Calculated properties

Cu2MgGeSe4 (space group I-4) by a fit to the RPA's screening (on r2SCAN's bands) → range-separation parameter μ 1.19 Å⁻¹
Ca3Nb6O11 (space group #164) by a fit to the RPA's screening (on r2SCAN's bands) → range-separation parameter μ 1.41 Å⁻¹
Cu2CdSiSe4 (space group #121) by a fit to the RPA's screening (on r2SCAN's bands) → range-separation parameter μ 1.23 Å⁻¹
lanthanum stannate (space group #227) by a fit to the RPA's screening (on r2SCAN's bands) → range-separation parameter μ 1.41 Å⁻¹
CuMg2GaSe4 (space group #121) by a fit to the RPA's screening (on r2SCAN's bands) → range-separation parameter μ 1.17 Å⁻¹
Na2ZrS3 (space group #12) by a fit to the RPA's screening (on r2SCAN's bands) → range-separation parameter μ 1.22 Å⁻¹
Cd3BeS4 (space group #121) by a fit to the RPA's screening (on r2SCAN's bands) → range-separation parameter μ 1.26 Å⁻¹
ZnAlPS (space group #160) by a fit to the RPA's screening (on r2SCAN's bands) → range-separation parameter μ 1.24 Å⁻¹
Zr3GeO8 (space group I-42m) by a fit to the RPA's screening (on r2SCAN's bands) → range-separation parameter μ 1.49 Å⁻¹
orthorhombic strontium orthosilicate by a fit to the RPA's screening (on r2SCAN's bands) → range-separation parameter μ 1.43 Å⁻¹
raspite (lead(II) tungstate) by a fit to the RPA's screening (on r2SCAN's bands) → range-separation parameter μ 1.32 Å⁻¹
calcium metagermanate wollastonite (space group #2) by a fit to the RPA's screening (on r2SCAN's bands) → range-separation parameter μ 1.36 Å⁻¹